DFT results

We ran DFT (r2SCAN) on W2O3(BO3)2 in Pba2, No. 32 and found that its energy of formation is -2.35 eV/atom. We ran DFT (r2SCAN) on Na2LaI5 in C2/m and found that its energy of formation is -1.60 eV/atom. When CaMg4Ge3 in P4/mmm, No. 123 is calculated with DFT (r2SCAN), the energy of formation is -0.42 eV/atom. When GaNbO4 in P2/c, No. 13 is calculated with r²SCAN+rVV10, the energy of formation is -2.63 eV/atom. When K3H in P-3m1 is calculated with r²SCAN+rVV10, the energy of formation is -0.10 eV/atom. When MgV3N4 in R-3m, No. 166 is calculated with DFT (r2SCAN), the energy of formation is -1.21 eV/atom. We ran HSE06+D3 on SbPoI in P3m1 and found that its energy of formation is -0.20 eV/atom. We ran r²SCAN+rVV10 on Ag2Te3 in P21212, No. 18 and found that its energy of formation is -0.03 eV/atom. We ran DFT (r2SCAN) on BaMgCdAs2 in P3m1 and found that its energy of formation is -0.99 eV/atom. We ran r²SCAN+rVV10 on KNb2S4 in P-6m2, No. 187 and found that its energy of formation is -1.45 eV/atom. When LiBiS2 in R-3m is calculated with r²SCAN+rVV10, the energy of formation is -0.87 eV/atom. We ran DFT (r2SCAN) on Y4Sn3 in I-43d, No. 220 and found that its energy of formation is -0.89 eV/atom. We ran hybrid DFT (HSE06) on SrCa2Sc6O12 in P-3, No. 147 and found that its energy of formation is -3.49 eV/atom. We ran DFT (LDA) on AgBr2 in C2/m and found that its energy of formation is -0.21 eV/atom. We ran DFT (r2SCAN) on Zr6CoAs2 in P-62m, No. 189 and found that its energy of formation is -0.78 eV/atom. When TiRe2Al in Fm-3m, No. 225 is calculated with BEEF-vdW, the energy of formation is -0.18 eV/atom.